First-principles data

| Formula | System | Theory | Remark | Result |
|---|---|---|---|---|
| amorphous SiO2 surface with an OH density of 4.1 nm⁻² | reaction SiMe3(NHSiMe3) → hmds* + H* (by N-H scission, opening one of the surface's Si-O bonds; SiMe3(NHSiMe3) = hexamethyldisilazane), 1.45 nm² cell | HSE06-D3(BJ)//r2SCAN+rVV10 | r2SCAN+rVV10 missed its lab check on barriers; one patch of a glass that a learned potential made; the adsorbed and transition states count from slightly different forms of the surface; the slab has a lower form | energy barrier with respect to the adsorbed state 1.29 eV |
| otherwise H-terminated Si(110) | reaction SiF4(g) → SiF3* + F* (dissociative adsorption) at two bonded surface atoms (bare Si and bare Si), 1.25 nm² cell | RPBE//r2SCAN+rVV10 | r2SCAN+rVV10 missed its lab check on barriers | ΔE‡ relative to the adsorbed reactants 0.63 eV; saddle-point energy relative to the reactant asymptote 0.78 eV; reverse activation energy 2.03 eV; overall reaction barrier, taken as the largest uphill energy difference from any earlier to any later state 0.78 eV |